Simulation summary

Compound & Space group & System & Functional & Remark & Result \\
\hline
H-Ge(111) surface with each top Ge atom singly terminated & - & etch step (*Ge)SiH2Cl + H2O(g) → *GeH + SiH2Cl(OH)(g) (H2O breaking the last Si-Ge back bond), 1.25 nm² cell & HSE06-D3(BJ)//r²SCAN+rVV10 & not checked against measurements & reactant adsorption energy (negative if bound) -0.18 eV; E$_{rxn}$ (non-interacting products minus non-interacting reactants) -0.28 eV; ΔE (separated reactants → adsorbed products) -0.61 eV; desorption energy E$_{des}$ of the volatile product 0.33 eV \\
amorphous mixed oxide of indium, gallium and zinc in the atomic proportions 3:2:1 & - & O atom (bonded to 1 In, 1 Ga and 1 Zn; 3.00 Å from the defect) at interstitial H (charge -1; as a hydroxyl; nearest metals Ga at 2.5 Å, Ga at 2.6 Å, Ga at 2.6 Å, In at 2.8 Å and In at 2.8 Å) & LAK on r²SCAN geometries & such values missed their lab check; a learned potential made the glass; it may ionize in a larger cell; metals trap two of the electrons, and in HSE06 such forms are almost never as stable as charge +1; includes a lasting rearrangement of the glass & electric quadrupole coupling constant C_Q of the O-17 nucleus 6.15 MHz \\
gas-phase dissociation AsMe2(NiPr2) → AsMe(NiPr2) + CH3 & - & - & r²SCAN-D4//ωB97X-D3(BJ) & not checked against measurements & energy required to break the bond at T = 0 K 2.35 eV \\
sapphire (aluminum(III) oxide) & - & Zn-for-Al substitution complexed with a Mg-for-Al substitution, charge +1, spin 3/2, about C1 symmetry, nucleus: O with 2 Al at 1.85 to 1.93 Å, 1 Mg at 1.95 Å and 1 Zn at 1.98 Å, 4.2 Å from the atom with the most spin & r²SCAN on HSE06 geometries & in a test radical the isotropic part was over 25% off the all-electron value & ¹⁷O A$_{iso}$ -16.2 MHz; anisotropic part b of the ¹⁷O hyperfine interaction (A∥ = a$_{iso}$ + 2b) -14.1 MHz \\
3C-carborundum & F-43m, No. 216 & Cl-for-C substitution, charge +2, 1 unpaired electron, no free-carrier scattering, 1e20 defects/cm³ & HSE06 (partly with r²SCAN force constants) + T-matrix and Boltzmann transport & the same calculation in r2SCAN missed its lab check on dopants that give free carriers; the defect's scattering is probably a little low; leaves out scattering by the defect's spin or reorientation; may not be converged in the phonon mesh; from a small supercell, whose images affect the defect strongly & κ$_{lat}$ at 300 K with boundary scattering (L = 20 nm) 29.3 W/mK; κ$_{lat}$ at 300 K with boundary scattering (L = 100 nm) 62.3 W/mK; κ$_{lat}$ at 300 K with boundary scattering (L = 1000 nm) 112 W/mK \\
clean rutile TiO$_2$ (110) surface & - & ordered monolayer of the carboxylic acid C3H6O2 (R-COOH → RCOO* + H*, R = ethyl, H* on a surface anion), 5.23 molecules per nm², 2 per cell & rev-vdW-DF2 & this kind of calculation missed its lab check; sensitive to the slab's thickness; such changes were mostly too negative; not every molecule is bonded to the surface; protons moved, so the layer isn't quite the equation's product & WF shift vs. uncoated substrate (flat-band vacuum-level step) -2.18 eV \\
reaction Si2H6* → 2 SiH3* on Si-terminated tetragonal MoSi2(112) precovered with 1.8 C6H6 per nm² & - & 1.65 nm² cell & optB88-vdW//rev-vdW-DF2 & the same calculation in rev-vdW-DF2 missed its lab check on clean surfaces' barriers; the clean surface's cell may differ in width & E$_{TS}$(covered) − E$_{TS}$(clean), both relative to the gas phase 0.23 eV \\
reaction of the H$_2$PO$_4$⁻ anion with Si(CH$_3$)(NH$_2$)$_2$–NHSiH$_3$ (model compound for SiCN) that cleaves the Si–N linkage in water & - & 3 further explicit waters, etchant at 1 mol/L, associative path & ωB97M-V/SMD//B3LYP-D4 & this method missed its lab check; the change with temperature is unreliable; probably overstates the barrier, as another protonated group would leave first; ωB97M-V's Si-N barriers are far below those from measured etch rates & Gibbs free energy of activation ΔG‡ at 80 °C for the greatest climb from the reactants or any previously reached minimum (whether or not on the path) 39.5 kJ mol⁻¹; base-10 logarithm of the per-bond Eyring rate in s⁻¹ at 80 °C and an etchant concentration of 1 mol L⁻¹ 7.0; Gibbs free energy of activation ΔG‡ at 160 °C for the greatest climb from the reactants or any previously reached minimum (whether or not on the path) 54.7 kJ mol⁻¹; base-10 logarithm of the per-bond Eyring rate in s⁻¹ at 160 °C and an etchant concentration of 1 mol L⁻¹ 6.4 \\
monoclinic hafnium(IV) oxide & P2$_1$/c, No. 14 & Nb-for-Hf substitution complexed with a N-for-O substitution, in its lowest form at each charge & hybrid DFT (HSE06) & the pair may not be bound; the supercell may bias an open shell's anisotropy; not checked against measurements & lowest eigenvalue of the elastic dipole tensor in charge state -2, with the Fermi level at the VBM (positive for lattice expansion) 1.9 eV; second-largest principal value of the elastic dipole tensor P$_{ij}$ at q = -2 with the Fermi level at the valence band edge (positive sign for expansion) 2.7 eV; highest elastic dipole principal value for the defect with charge -2, Fermi level at the top of the valence band (expansion positive) 12.0 eV \\
the aqueous equilibrium [In(C10H13N2O8)(H2O)] + H2O ⇌ [In(C10H12N2O8)(H2O)2]⁻ + H⁺ & - & ligand, in any protonation state: ethylenediaminetetraacetate & r²SCAN-D4/SMD//B3LYP-D4 with no outer waters and a literature proton hydration energy & the same calculation in ωB97M-V/SMD missed its lab check; the method's mean absolute error on like measurements is 4.0 log units & −log₁₀ K$_a$ (T = 25 °C) 2.2 \\
α-cristobalite SiO2(101) with 4.9 single silanols per nm² & - & band of the antisymmetric N-C stretch of CH3 bonded to N (mixed with the rock of CH3 bonded to N; 3 modes per cell) at the reacting site after the step Zr-O-H* + Hf(NMe2)4 → Zr-O-Hf(NMe2)3* + HNMe2 (earlier: ZrCl4 binds at O-H and loses Cl as HCl, then H2O replaces the grafted group's Cl with OH, releasing HCl (three times)), 1.6 nm² cell & rev-vdW-DF2 & the product may have lower forms & mean length of the bonds involved in the stretch 1.458 angstrom \\
Si-Si cleavage reaction between F⁻(aq) and the Si(SiH$_3$)(OH)$_2$-SiH$_3$ cluster model of silicon & - & 2 further explicit waters, etchant at 1 mol/L, associative path & LC-ωPBE-D3(BJ)/SMD//B3LYP-D4 & this method missed its lab check & product-complex free energy at 25 °C, referenced to the free reactants -73.3 kJ mol⁻¹ \\